Ruddlesden-Popper Sr5Ti4O13, stress-free by HSE06 on r2SCAN+rVV10 geometries (remark: not checked against measurements) -> energy relative to 4 perovskite SrTiO3 + 1 rock-salt SrO -255.7 meV per formula unit